WMoO6 (Pmc21), sheet, 2 layers
functional: rVV10
remark: doubtful
electron affinity: 8.07 eV